Calculated properties

MoP2 in P63/mmc
functional: r²SCAN+rVV10
formation energy per atom: -0.53 eV per atom